DFT results

* amorphous SiO2 with 4.1 OH per nm², N atom (bonded to 3 C; one of 2 alike) of intact adsorbed 1,3-dimethylimidazol-2-ylidene, coverage 0.69 per nm²: r2SCAN on r2SCAN+rVV10 geometries (remark: one small patch, and a learned potential made the glass; the surface is metastable, as it has a lower form; at best metastable, as a reacted form is lower) Bader charge of N (ground state) -1.32 e, Bader charge of N (with the core hole, counting its charge) -1.21 e, adsorbate's gain of Bader electrons with the core hole (which overstates the charge transfer) 0.14
* H/Ge(001)-(2×1), band of the antisymmetric stretch of H bonded to two Ge (one mode per cell) at the reacting site after the step H* + H* → H2(g) (with both atoms from the first of two neighbouring top atoms that aren't dimerised (GeH-H and GeH-H); each site atom also has an outer H), in-plane cell area of 2.6 nm²: rev-vdW-DF2 (remark: the product may have lower forms) harmonic wavenumber 1485 cm-1
* HF-mediated Si–N bond cleavage in the Si(NHSiH<sub>3</sub>)<sub>2</sub>(NH<sub>2</sub>)-NH<sub>2</sub> cluster model of SiN_x in water, associative attack at 1 molar etchant, with 3 more water molecules included explicitly: PBE0-D3(BJ)/SMD//B3LYP-D4 (remark: this method missed its lab check) Gibbs energy of the reactant complex relative to the separated reactants (25 °C) -7.7 kJ/mol, Gibbs energy of the first transition state relative to the separated reactants (Si-F forms, 25 °C) 18.2 kJ/mol, Gibbs energy of the first intermediate relative to the separated reactants (adduct, 25 °C) -43.9 kJ/mol, Gibbs energy of the second intermediate relative to the separated reactants (adduct, 25 °C) -43.2 kJ/mol, Gibbs energy of the second transition state relative to the separated reactants (Si-N breaks, 25 °C) -19.7 kJ/mol, Gibbs energy of the product complex relative to the separated reactants (25 °C) -84.9 kJ/mol
* acid dissociation [WOF<sub>3</sub>(OH)(H<sub>2</sub>O)] ⇌ [WO<sub>2</sub>F<sub>3</sub>(H<sub>2</sub>O)]⁻ + H⁺ in water: LC-ωPBE-D3(BJ)/SMD//B3LYP-D4 with no outer waters and a literature proton hydration energy (remark: the same calculation in ωB97M-V/SMD missed its lab check; the method's mean absolute error on like measurements is 4.1 log units) pKa at 25 °C -2.2